First-principles data

According to DFT-r2SCAN, K2SrV4O12 in P4/nbm, #125 has a bulk modulus divided by modulus of rigidity of 1.78, a vl of 5.08 km/s, a vt of 2.88 km/s, an average sound speed v_avg of 3.20 km/s, a Debye characteristic temperature of 373 K and a κL,min of 0.92 W/(m·K).
At the DFT-r2SCAN level, Bi4ZnO9 in P2/c shows a bulk modulus divided by modulus of rigidity of 2.29, a vl of 4.00 km/s, a vt of 2.10 km/s, an average sound speed v_avg of 2.35 km/s, a Debye characteristic temperature of 287 K and a κL,min of 0.77 W/(m·K).
According to DFT-r2SCAN, La2SnSi in Amm2, #38 (remark: metallic, and in good metals electrons carry most of the heat) has a bulk modulus divided by modulus of rigidity of 1.74, a vl of 4.21 km/s, a vt of 2.40 km/s, an average sound speed v_avg of 2.67 km/s, a Debye characteristic temperature of 259 K and a κL,min of 0.53 W/(m·K).
At the DFT-r2SCAN level, CaLaNiGa in Amm2, #38 (remark: metallic, and in good metals electrons carry most of the heat) shows a bulk modulus divided by modulus of rigidity of 2.98, a vl of 3.58 km/s, a vt of 1.73 km/s, an average sound speed v_avg of 1.94 km/s, a Debye characteristic temperature of 198 K and a κL,min of 0.46 W/(m·K).
At the DFT-r2SCAN level, Zr2RhGa3 in Cm (remark: metallic, and in good metals electrons carry most of the heat) shows a bulk modulus divided by modulus of rigidity of 2.40, a vl of 5.16 km/s, a vt of 2.67 km/s, an average sound speed v_avg of 2.99 km/s, a Debye characteristic temperature of 344 K and a κL,min of 0.87 W/(m·K).
According to DFT-r2SCAN, Cu2AgAu2Al2 in C2/m (remark: metallic, and in good metals electrons carry most of the heat) has a bulk modulus divided by modulus of rigidity of 3.62, a vl of 4.04 km/s, a vt of 1.82 km/s, an average sound speed v_avg of 2.05 km/s, a Debye characteristic temperature of 248 K and a κL,min of 0.71 W/(m·K).
According to DFT-r2SCAN, Y2RuZn16 in R3m, #160 (remark: metallic, and in good metals electrons carry most of the heat) has a bulk modulus divided by modulus of rigidity of 1.92, a vl of 4.72 km/s, a vt of 2.62 km/s, an average sound speed v_avg of 2.91 km/s, a Debye characteristic temperature of 348 K and a κL,min of 0.89 W/(m·K).
At the DFT-r2SCAN level, Ni3AuZn2 in P4/mmm, #123 (remark: metallic, and in good metals electrons carry most of the heat) shows a bulk modulus divided by modulus of rigidity of 3.62, a vl of 4.62 km/s, a vt of 2.07 km/s, an average sound speed v_avg of 2.34 km/s, a Debye characteristic temperature of 302 K and a κL,min of 0.91 W/(m·K).
According to r2SCAN+U, Mn(BF4)F in C2/c, #15 has a bulk modulus divided by modulus of rigidity of 1.75, a vl of 3.86 km/s, a vt of 2.20 km/s, an average sound speed v_avg of 2.44 km/s, a Debye characteristic temperature of 308 K and a κL,min of 0.83 W/(m·K).
At the DFT-r2SCAN level, Cu2ZnSiTe2Se2 in C2 shows a bulk modulus divided by modulus of rigidity of 2.15, a vl of 4.30 km/s, a vt of 2.30 km/s, an average sound speed v_avg of 2.57 km/s, a Debye characteristic temperature of 267 K and a κL,min of 0.60 W/(m·K).
According to DFT-r2SCAN, La4IrGe2 in C2/m (remark: metallic, and in good metals electrons carry most of the heat) has a bulk modulus divided by modulus of rigidity of 2.26, a vl of 3.55 km/s, a vt of 1.87 km/s, an average sound speed v_avg of 2.09 km/s, a Debye characteristic temperature of 205 K and a κL,min of 0.44 W/(m·K).
At the DFT-r2SCAN level, Lu3Rh9Sn3Si2 in P-62m (remark: metallic, and in good metals electrons carry most of the heat) shows a bulk modulus divided by modulus of rigidity of 2.12, a vl of 5.08 km/s, a vt of 2.73 km/s, an average sound speed v_avg of 3.05 km/s, a Debye characteristic temperature of 357 K and a κL,min of 0.90 W/(m·K).